Simulation summary

Task: estimate the DFT-r2SCAN result for rhombohedral Mg2CoZn3 in R-3m ([11-20]–[1-100] shear strain: +3.6%).
Answer: mean nearest-neighbour (NN) spacing 2.609 Å, shortest center-to-vertex distance in the Co coordination polyhedron 2.487 Å and longest Co bond length in the first coordination shell 2.513 Å

Task: estimate the DFT-r2SCAN result for a sheet of FeCl3 (iron trichloride) (remark: not the ground state).
Answer: mean nearest-neighbour (NN) spacing 2.385 Å, thickness excluding van der Waals radii 2.736 Å, lattice parameter a 6.098 Å and mean bond length between the Fe site and its 6 nearest neighbours 2.385 Å

Q: What does DFT-r2SCAN give for TlCuSe in P63/mmc (on the lattice of KCuSe)?
A: The mean nearest-neighbour (NN) spacing is 2.735 Å and the mean bond length between the Tl site and its 12 nearest neighbours is 3.404 Å.

Q: What does DFT-r2SCAN give for tetragonal Ta2TiNb12 in I4/m (-2.25% [001] uniaxial strain, lateral dimensions fixed)?
A: The mean nearest-neighbour (NN) spacing is 2.806 Å, the shortest center-to-vertex distance in the Ta coordination polyhedron is 2.845 Å and the longest Ta bond length in the first coordination shell is 2.866 Å.